Simulation summary

Formula  System  Functional  Remark  Configuration-coordinate difference ΔQ between the +1 and -1 charge states [amu^½ Å]
interstitial H defect in the near-interface region of an amorphous Al$_2$O$_3$/bixbyite In$_2$O$_3$(001) stack  0.6 Å from interface 2 in a-Al$_2$O$_3$, bonded to 1 O for q = +1 and to 2 Al for q = -1  hybrid DFT (HSE06)  one site in one model; one charge is only metastable; its depth differs with its charge; this method missed its lab check; includes rebonding  9.3